Formula; Symmetry; System; Functional; Lowest ω_opt(Γ) (< 0 if imaginary) [cm-1]
β-GaS; P63/mmc; +3.6% shear strain between [1-100] and [0001]; PET-MAD-S 1.6+D3(BJ) (machine-learned potential); 16.51
ordered KLiSe0.5Te0.5; P4mm, #99; -; HISS; 80.94
InGeTe2; R-3m, #166; -1.5% biaxial strain parallel to (0001); rev-vdW-DF2; 58.05
Ta2CO; P4/mmm, #123; lattice parameters set to Zr2CO values; HSE06 hybrid DFT; -191.6